Calculated properties

clean (100) surface of copper, surface Cu atom (bonded to 8 Cu, and to 2 O of the adsorbate; level with the adsorbate-free surface's top heavy atom) beside reacted H2O2 (split into 2 × OH (on Cu)), surface coverage 0.99 nm⁻² | PBEsol ΔSCF on r2SCAN+rVV10 geometries (remark: other products may be lower) | Cu 2p3/2 core-level binding energy (CLBE, Fermi-level reference, aligned to one measured peak) 932.31 eV | ΔBE(Cu 2p3/2) vs. the substrate peak -0.50 eV
SiH* → H* + Si* on F-precovered Ru(0001) (11.8 F/nm²), surface cell area 1.02 nm² | r2SCAN+rVV10//rev-vdW-DF2 (remark: the same calculation in rev-vdW-DF2 missed its lab check on clean surfaces' barriers; only an estimate, as no saddle converged) | transition-state energy relative to the separately adsorbed products 0.18 eV
amorphous InGaZnO_x (In/Ga/Zn molar ratio 1/4/1), O atom (bonded to 1 Ga and 3 Zn; 3.67 Å from the defect) at interstitial H (charge +1; as a hydroxyl; nearest metals Ga at 2.3 Å, Ga at 2.4 Å, Ga at 2.7 Å, Ga at 3.0 Å and Ga at 3.0 Å) | r²SCAN (remark: such values missed their lab check; a learned potential made the glass; the sign means little, as η is near 1) | NQCC C_Q for ¹⁷O 3.42 MHz | quadrupolar asymmetry 0.99
nickel disilicide (space group Fm-3m), Mo_Ni defect | r²SCAN | partial charge on molybdenum from Bader analysis -0.30 e | Mo magnetic moment 0 Bohr magnetons | relaxation volume 7.5 Å^3 | shortest Mo-Si interatomic distance 2.42 Å
amorphous InGaZnO_x (In/Ga/Zn molar ratio 2/1/2), In atom (bonded to 5 O; 3.89 Å from the defect) at an O vacancy (charge 0; the missing O was bonded to 2 In and 1 Ga; nearest metals In at 1.5 Å, In at 2.0 Å, Ga at 2.1 Å, Ga at 3.2 Å and Zn at 3.4 Å) | HSE06 on r2SCAN geometries (remark: such values missed their lab check, which had only other elements; a learned potential made the glass) | ¹¹⁵In quadrupole coupling C_Q (eQV_zz/h) -208 MHz
α-aluminum oxide (space group R-3c), Ni_i defect, net charge: +2, number of unpaired electrons: 2 | r2SCAN + T-matrix (remark: not checked against measurements; the defect's scattering is probably a little low; a charged defect's resonance can depend on the cell's size; leaves out scattering by the defect's spin or reorientation) | lowest resonant phonon-scattering frequency, sharp or broad, from the scattering phase shifts 6.1 THz
3-atom Mn cluster on the β-Si3N4(10-10) surface terminated by 4.5 NH2 and 4.5 NH per nm², lowest-energy structure found, unreacted with the surface | PBEsol (remark: the same calculation in r2SCAN+rVV10 missed its lab check; may include a change of the surface itself) | binding energy per atom relative to isolated adatoms (positive = bound) 1.00 eV | ΔE for detaching one adatom to infinite separation on the surface 1.98 eV | per-atom atomization energy of the supported cluster, to free atoms and the bare surface 1.68 eV
the 180° domain wall on (010) in polar orthorhombic (Pca21) Hf0.964Si0.036O2, with the tetragonal pattern reversed and the polar layers in register, which is locally Pbca, one random arrangement of 168 sites | HSE06 on r2SCAN+rVV10 geometries (remark: not checked against measurements; a lower form on the path isn't counted) | domain-wall energy 4 mJ/m²
hydroxylated MgO(111), with 13.1 bridging OH per nm², band of the C-H stretch of CH3 bonded to N (mixed with the antisymmetric C-H stretch of CH3 bonded to N; the 2nd highest in wavenumber of 3 such; 5 modes per cell) at the reacting site after the step O-H* + Hf(NMe2)4 → O-Hf(NMe2)3* + HNMe2, cell area 0.9 nm² | rev-vdW-DF2 (remark: not checked against measurements; the product may have lower forms) | out-of-plane IR intensity per cell 180 km/mol
the transition state of the gas-phase protolysis Cu(dmap)2 + CH3OH → Cu(CH3O)(dmap) + Hdmap, doublet path; Hdmap: 1-dimethylamino-2-propanol, dmap: 1-dimethylamino-2-propoxide | ωB97X-D3(BJ) | absolute value of the imaginary frequency 249 cm^-1 | net charge of the first reactant fragment from Hirshfeld population analysis 0.26 e | excess of spin-up over spin-down electrons on the first reactant's atoms 0.99
Sc on Hf's site near the interface of monoclinic HfO2(001) on amorphous SiO2, 1.1 Å into the monoclinic HfO2 from interface 2, at a site bonded to 7 O | TASK (remark: one site in one model; a metastable level in HSE06; the same calculation in HSE06 missed its lab check) | trap energy above the monoclinic HfO2 valence band, 0/-1 transition 0.50 eV
gaseous nitric acid (HNO3), O atom (bonded to H and N), isolated molecular species | CCSD(T) with a fixed core hole on r2SCAN+rVV10 geometries | O 1s binding energy shift relative to O bonded to 2 H in gas-phase H2O 1.42 eV
amorphous ternary oxide containing indium and zinc in a mole ratio of 1 to 5, Zn atom (neighbours O at 1.86, 1.87 and 1.97 Å; nearest metal Zn at 2.91 Å; 2.49 Å from the defect) at an O vacancy (charge +2; the missing O was bonded to 4 Zn; nearest metals Zn at 1.9 Å, Zn at 2.2 Å, Zn at 2.5 Å, Zn at 2.5 Å and Zn at 3.3 Å) | r²SCAN (remark: not checked against measurements; a learned potential made the glass; without the cell's charged background, about 0.2 eV higher per unit of positive charge; with the core hole its sign may differ) | initial-state zinc 1s core-electron binding energy minus its mean value in the film without defects 1.25 eV | defect-induced initial-state shift in the Zn 1s binding energy of the same atom 1.17 eV
short-circuited Ir(111)/wurtzite Al0.67Sc0.33N(0001)/Ir(111) capacitor, 8 cation planes thick, ordered alloy with zigzag chains of the rarer cation, fcc Ir strained to fit the film, abrupt single-domain model, polarized from bottom to top, with one N moved from the film's outermost layer into the electrode at the top interface, one per 55 Å², neutral cell, planes counted from the interface that the polarization points away from | r2SCAN+rVV10 (remark: not checked against measurements) | mean Bader charge per cation in cation plane 1 2.22 e | mean Bader charge per cation in cation plane 2 2.22 e | mean Bader charge per cation in cation plane 3 2.22 e | mean Bader charge per cation in cation plane 4 2.23 e | mean Bader charge per cation in cation plane 5 2.23 e | mean Bader charge per cation in cation plane 6 2.22 e
the gas-phase dissociation S(OH)(OtBu) → S(OH) + OtBu | PBE0-D3(BJ)//ωB97X-D3(BJ) (remark: not checked against measurements) | bond dissociation energy D_0 2.69 eV
low-cristobalite SiO2(101) (single-silanol coverage: 4.9 nm⁻²), loss peak (mostly the symmetric C-H stretch of CH3 bonded to N) in the infrared difference spectrum (after less before, reacting groups only, field normal to the surface, 20 cm-1 line width) of the step O-Hf(C5H5)(NMe2)(OH)* + H2O → O-Hf(C5H5)(OH)2* + HNMe2 (earlier: HfCp(NMe2)3 binds at O-H and loses NMe2 as HNMe2, then H2O replaces the grafted group's NMe2 with OH, releasing HNMe2), cell area 1.6 nm² | r2SCAN+rVV10 (remark: not checked against measurements; the product may have lower forms) | loss of infrared intensity per cell, expressed as that of a single line of equal height 69 km/mol
amorphous InGaZnO4 generated with a cooling rate of 270 K/ps, In atom (with a share of the trapped electrons; neighbours O at 2.16, 2.28, 2.37 and 2.57 Å; nearest metal Zn at 2.99 Å; 2.62 Å from the defect) at interstitial H (charge -1; as a hydroxyl; nearest metals In at 2.4 Å, In at 2.6 Å, Zn at 2.6 Å, Zn at 2.8 Å and Ga at 2.9 Å) | HSE06 on r2SCAN geometries (remark: such values missed their lab check, which had only other elements; a learned potential made the glass; it may ionize in a larger cell; metals trap two of the electrons, and in HSE06 such forms are almost never as stable as charge +1; includes a lasting rearrangement of the glass) | ¹¹⁵In quadrupole coupling C_Q (eQV_zz/h) -262 MHz | quadrupolar asymmetry 0.69
antimonselite (antimony triselenide), Pt_Sb defect, 4c Wyckoff site, 6 Se neighbors, mean distance 2.95 Å | r2SCAN+rVV10 | net atomic charge of Pt from Bader analysis, defect charge state +3 0.19 e | net atomic charge of Pt from Bader analysis, defect charge state +1 0.22 e | net atomic charge of Pt from Bader analysis, defect charge state -1 0.01 e | net atomic charge of Pt from Bader analysis, defect charge state -3 -0.25 e
near-interface N dangling bond back-bonded to three Ga atoms in HfO2/GaN(0001), 1.1 Å into the GaN from interface 2, the N face, (000-1), of GaN against HfO2, total charge 0, reaction: N-H + H′2 → N-H′ + HH′ | r2SCAN+rVV10 (remark: one path at one site in one model; the path dips below its start; not checked against measurements) | EFS − EIS -1.01 eV
gallium phosphide, Cd_Ga–H_i pair, charge 0, atom: P with 1 H at 1.40 Å and 3 Ga at 2.36 Å, 1.4 Å from the defect | r²SCAN | ground-state partial charge on phosphorus from Bader analysis -0.06 e | shift in the QTAIM atomic charge of P from its value in the defect-free crystal 0.74 e
the reaction Ru(acac)2(CO)2(g) + Al(C2H5)3(g) → RuAl(s) + 3/2 CHCCCH(g) + 3 C2H4(g) + 6 CO(g) + 7 H2(g), acac: acetylacetonate | ωB97M(2) with measured sublimation enthalpies and rev-vdW-DF2's formation energy of the solid (remark: the same calculation in ωB97M-V missed its lab check) | ΔH(298 K) of reaction 13.54 eV
amorphous HfO2 with 6.7 OH per nm², band of the O-H stretch of hydrogen-bonded OH bonded to two Hf (the higher in wavenumber of 2 such; one mode per cell) at the reacting site after the step O-H* + O-HfCl3* → (O)2HfCl2* + HCl (earlier: HfCl4 binds at O-H and loses Cl as HCl), 1.2 nm² cell | rev-vdW-DF2 (remark: such values missed their lab check in r2SCAN+rVV10; one small patch, and a learned potential made the glass; the product may have lower forms) | harmonic frequency 3501 cm^-1
amorphous InGaZnO_x (In/Ga/Zn molar ratio 1/2/1), O atom (bonded to 1 In, 2 Ga and 1 Zn; to 1 In and 2 Ga without the defect; 1.97 Å from the defect) at an O vacancy with one H 3.9 Å away (charge -1; as H on metal; the missing O was bonded to 1 In and 2 Ga; the metals nearest to the vacant site are In at 1.4 Å, Ga at 1.7 Å, Zn at 2.2 Å, Ga at 2.8 Å and Zn at 3.6 Å) | LAK on r2SCAN geometries (remark: such values missed their lab check; a learned potential made the glass; metals trap two of the electrons, and in HSE06 such forms are almost never as stable as charge +1) | NQCC C_Q for ¹⁷O 3.42 MHz
Mg- and Ta-codoped o-Hf0.5Zr0.5O2 (Pca2₁), Mg at 3.12% and Ta at 6.25% of the cation sublattice, fully relaxed at zero stress, one Zr15Hf14Ta2MgO64 special quasirandom structure, uniform switching path that exchanges the polar and spacer layers | HSE06 on r2SCAN+rVV10 geometries (remark: not checked against measurements; may be too low, as this method's own top may lie elsewhere; another path to the same state is lower) | ΔEsw (switching barrier) 41.1 meV per formula unit
Si-O hydrolysis in Si(NH2)2(OH)-OSiH3 (SiON cluster model, aqueous, NH3-assisted), 3 added explicit waters, c(etchant) = 1 mol/L, along the associative path | LC-ωPBE-D3(BJ)/SMD//B3LYP-D4 (remark: this method missed its lab check) | G_rel of the product complex (25 °C, reference: infinitely separated reactants) 33.4 kJ mol⁻¹
ordered Mg0.5Zn0.5O (space group Pmc21), Ba_Zn defect, alloy with an ordered atomic arrangement | DD-RSH-CAM (remark: a further charge may be stable) | lowest stable charge state 0.00 e
F2 on an isolated monolayer of WS2, coverage 0.72 per nm², reacted: split into 2 × F (on S), 1 F-F bond opened | RPBE-D3//r2SCAN+rVV10 (remark: not checked against measurements; other products may be lower) | ΔE_ads, reactive, from the gas phase (exothermic < 0) -1.33 eV
amorphous ternary oxide containing indium and gallium in a mole ratio of 1 to 5, Ga atom (with a share of the trapped electrons; neighbours O at 1.89, 2.05 and 2.08 Å; H at 2.08 Å; nearest metal Ga at 2.77 Å; 1.44 Å from the defect) at an O vacancy holding one H (charge -1; as H on metal; the missing O was bonded to 4 Ga; nearest metals Ga at 1.4 Å, Ga at 1.8 Å, Ga at 2.3 Å, Ga at 2.5 Å and Ga at 3.3 Å) | HSE06 on r2SCAN geometries (remark: such values missed their lab check; a learned potential made the glass; it may ionize in a larger cell; metals trap two of the electrons, and in HSE06 such forms are almost never as stable as charge +1) | C_Q(⁷¹Ga) -29.5 MHz | quadrupolar asymmetry 0.76
amorphous form of In2O3, In atom (with a share of the trapped electrons; neighbours O at 2.11, 2.24, 2.36 and 2.37 Å; nearest metal In at 2.82 Å; 2.71 Å from the defect) at interstitial H (charge -1; as a hydroxyl; nearest metals In at 2.5 Å, In at 2.6 Å, In at 2.7 Å, In at 2.8 Å and In at 2.9 Å) | LAK on r2SCAN geometries (remark: such values missed their lab check, which had only other elements; a learned potential made the glass; it may ionize in a larger cell; metals trap two of the electrons, and in HSE06 such forms are almost never as stable as charge +1; includes a lasting rearrangement of the glass) | ¹¹⁵In quadrupole coupling C_Q (eQV_zz/h) -299 MHz | quadrupolar asymmetry 0.31
reaction in water in which H2O2, acting with the F⁻ anion, oxidizes the Ge–Si bond of Ge(SiH3)3-SiH3 (a molecular model of SiGe), 3 more explicit waters, c(etchant) = 1 mol/L, etchant preassembled, oxidation in multiple steps | LC-ωPBE-D3(BJ)/SMD//B3LYP-D4 (remark: this method missed its lab check; ωB97M-V's barriers for Ge and SiGe are far above those from measured etch rates) | Gibbs free energy barrier at 25 °C (largest rise from the reactants or any preceding minimum) 125.5 kJ mol⁻¹ | log10 k (Eyring, per bond, k in s⁻¹, 25 °C, 1 M preassociated etchant) -9.2
chlorine-doped cubic-phase ZnS (F-43m) (Cl on 3.12% of S sites, 8.0×10²⁰ Cl atoms per cm³), regularly spaced neutral dopants, constrained to the pristine r2SCAN cell, no SO coupling | LAK on r2SCAN geometries (remark: the same calculation in HSE06 missed its lab check; the sampled k-points may miss some valleys) | optical band gap widening (undoped host, same electron concentration, jellium background) 1.039 eV | optical mass of the pristine host at the same free-electron density with compensating jellium 0.462 m_e | bare plasma energy of the jellium-doped host at the same electron density 1.54 eV
rutile germania (space group P42/mnm), Sb_Ge–V_Ge pair, charge -2, spin 1/2, about C1 symmetry, nucleus: O with 2 Ge at 1.77 to 1.78 Å, 2.94 Å from the atom with the most spin | DD-PBE0 on HSE06 geometries (remark: the sign means little, as η is near 1) | nuclear quadrupole coupling constant of ¹⁷O -6.97 MHz